rev-vdW-DF2 predicts that 1,3-CHD/Mo(110) (chd: 1,3-cyclohexadiene) has a d(C_ads–Mo_surf), shortest of 2.18 angstrom, a d(H_ads–Mo_surf), shortest of 2.11 angstrom, a r_max(C–C), adsorbate-internal bonds of 1.54 angstrom and a C–H bond length in the adsorbate of 1.15 angstrom.

r2SCAN+rVV10 gives acetylacetone (enol) adsorbed on bare β-Mo2N(001) (coverage 0.69 per nm², intact) (remark: the surface is metastable, as it has a lower form) a length of the shortest adsorbate-to-surface C-Mo bond of 2.25 angstrom, a length of the shortest adsorbate-to-surface O-Mo bond of 2.07 angstrom, a maximum adsorption-induced C–O bond length change of 0.174 angstrom, a largest change in C-C bond length on adsorption of 0.102 angstrom and a maximum adsorption-induced O–H bond length change of -0.025 angstrom.